Calculations on W3MoSe4Te4 in Cm with rVV10 yield a theoretical largest energy gap near the Fermi level of 0.602 eV and a theoretical energy gap between occupied and unoccupied states of 0.602 eV.
Experiment gives undoped HfSiO4 (amorphous) a band gap of 6.0 eV. Calculations on neutral Si_Hf in hafnon (hafnium orthosilicate) (36-atom simulation cell) with r2SCAN+D3(BJ) yield a theoretical largest energy gap near the Fermi level of 3.908 eV and a theoretical energy gap between occupied and unoccupied states of 3.908 eV.
With LDA, we obtain for Bi_Mg (4-fold site) in Mg2O8Ti3 in P6_3mc, #186 (1 in every 4 substituted) (remark: doubtful: the moment doesn't fit the electron count, so bands are partly filled on this k-mesh) a theoretical largest energy gap near the Fermi level of 1.633 eV and a theoretical energy gap between occupied and unoccupied states of 0.000 eV.
Calculations on O_N (next to 3 Si and 1 Zn) in ZnSiN2 (zinc silicon nitride) in P3m1, #156 (1 in every 18 substituted) with HSE06 (remark: doubtful: the moment doesn't fit the electron count, so bands are partly filled on this k-mesh) yield a theoretical largest energy gap near the Fermi level of 1.065 eV, a theoretical energy gap between occupied and unoccupied states of 0.000 eV, a total spin moment ms of the cell of 0.500 μB and a max. atomic spin moment ms of 0.013 μB.